Computed values

Crystal & Space group & Case & Method & Remark & Result \\
\hline
Ag$_{5}$NbZn$_{4}$ & P4/mmm & - & HSEsol & - & computed E$_{gap}$ 0.00 eV \\
Mg3BN3 & P4/mmm & -0.75% biaxial strain in the (100) plane & SOGGA11 & without LO-TO splitting & highest-frequency Γ mode without LO–TO splitting 1753 cm^-1 \\
monoclinic Si$_2$H$_7$NS & Cc & - & r²SCAN+rVV10 & - & atomic volume 11.9 Å³ per atom \\
MnGa2Al6 & P-62m & +2% uniaxial strain along [0001], other dimensions held & DFT-PBEsol & doubtful & electronic DOS in a window of about ±0.2 eV centered on the Fermi energy 0.363 states/eV per atom \\